Calculated properties

Crystal & Symmetry & Functional & Remark & Lowest optical phonon at the zone centre (negative if imaginary) [cm⁻¹] \\
\hline
Ca2 O6 Ti1 Zr1 & R3m & rigid-ion Morse (force field) & doubtful & -200.8 \\